crystal	symmetry	system	observed	theory	remark	result
tetragonal intermetallic Co3FePdNi3	P4mm, #99	-	-	DFT (PBEsol)	-	density of states within about 0.2 eV of the Fermi level 1.138 states/eV per atom; spin polarisation near the Fermi level -72.69 %; largest spin moment on one atom 2.703 μB
In2B2As3Sb	Fmm2	at 1 GPa	-	DFT (LDA)	-	density of states within about 0.2 eV of the Fermi level 0.056 states/eV per atom
orthorhombic intermetallic V4Pd	Fmmm, #69	-	-	mBEEF	doubtful: it includes the strain energy of another functional's geometry	energy of formation -0.12 eV/atom
cubic intermetallic CoNiSn	F-43m, #216	-	-	WC	not the ground state	net moment 0.52 μB/atom
Rb2SnBrI3	I4mm	-	-	DFT (r2SCAN)	-	calculated band gap 1.11 eV
1T-TaS2	-	-	-	HSE06+D3(BJ)	-	density of states within about 0.2 eV of the Fermi level 0.389 states/eV per atom; mean Fermi velocity 6.737 10⁵ m/s
trigonal ordered Hg0.25Zn0.75S	P3m1, #156	(0001) in-plane biaxial strain of +2%	-	DFT (r2SCAN)	-	hole mass (harmonic mean over directions) 0.470 m_e; energy relative to the unstrained cell 6.535 meV/atom; mean in-plane stress, positive in tension 2.429 GPa
cubic intermetallic Nb3W5	Im-3m, #229	-	-	AM05	-	density of states within about 0.2 eV of the Fermi level 0.472 states/eV per atom
2H-WTe2	P63/mmc	at 1 GPa	-	rev-vdW-DF2	-	median energy of the optical transitions 3.287 eV
Ta3Ge	I-4	+3% biaxial strain in the (001) plane	-	DFT (r2SCAN)	-	volume 18.0 Å³/atom
monoclinic ordered Al0.5In0.5P0.5Sb0.5	Pm, #6	-	-	hybrid DFT (HSE06)	doubtful: it includes the strain energy of another functional's geometry	energy of formation -0.32 eV/atom
rhombohedral Pb4GeTe5	R-3m, #166	-	-	PET-OMat-S (machine-learned potential)	-	volume 33.7 Å³/atom
Mn7Ga2O6	C2/m	-	-	PET-OMat-S (machine-learned potential)	-	volume 14.9 Å³/atom
MnNi5	P-62m	-2.25% biaxial strain in the (0001) plane	-	MEAM (force field)	-	energy relative to the unstrained cell 15.04 meV/atom; mean in-plane stress, positive in tension -10.14 GPa
rhombohedral intermetallic Ti3V3MoMn	R-3, #148	-	-	DFT (PBEsol)	-	lowest optical phonon at the zone centre (negative if imaginary) 118.7 cm⁻¹
tetragonal intermetallic Sc2TiCu	P4/mmm, #123	-1.5% axial strain along [001] at fixed cross-section	-	vdW-DF3-opt2	-	density of states within about 0.2 eV of the Fermi level 1.109 states/eV per atom; mean Fermi velocity 2.537 10⁵ m/s; energy relative to the unstrained cell 1.701 meV/atom; uniaxial stress, positive in tension -1.718 GPa
trigonal cesium indium molybdenum oxide CsInMo2O8	P-3m1, #164	+2.4% axial strain along [11-20] at fixed cross-section	-	hybrid DFT (HSE06)	-	calculated smallest direct gap 5.790 eV; energy relative to the unstrained cell 2.385 meV/atom; uniaxial stress, positive in tension 1.825 GPa
hexagonal Zr6RuTeSe	P-6, #174	-	-	r2SCAN-L	-	density of states within about 0.2 eV of the Fermi level 0.777 states/eV per atom
K2Cu	P6/mmm	-	-	DFT (r2SCAN)	-	volume 35.9 Å³/atom
orthorhombic intermetallic CoCuAl	Imma, #74	-	-	MACE-MPA-0 (machine-learned potential)	-	lowest optical phonon at the zone centre (negative if imaginary) -111.1 cm⁻¹
tetragonal intermetallic Co5CuAl4	P4/mmm, #123	at p = 10 GPa	-	EAM (force field)	-	volume 12.0 Å³/atom
triclinic MgIn2SeSTe2	P1, #1	ordered, space group P1, 67% unlike pairs	-	hybrid DFT (HSE06)	-	calculated band gap 1.94 eV
cubic intermetallic Pt7In	Fm-3m, #225	-	-	hybrid DFT (HSE06)	-	bulk modulus 246 GPa
cubic intermetallic Ti3Al	Pm-3n, #223	-	Ti3Al (P63/mmc): formation enthalpy -0.2602 eV/atom (300 K)	DFT (PBEsol)	-	energy of formation -0.23 eV/atom